First-principles data

- unsupported 6-cation-layer Hf0.5Zr0.5O2 (001) slab cleaved from the monoclinic P21/c phase, Hf and Zr in alternate planes, 2×1 cell, bare, doped with 1 Ta for Hf and 1 N for O per 53 Å² cell, dopants in the outermost cation layer at the face with the lower vacuum level before doping: PBEsol on r2SCAN+rVV10 geometries (remark: the same calculation in r2SCAN+rVV10 missed its lab check) E_seg (vs. film center, < 0 favorable) -0.602 eV per Ta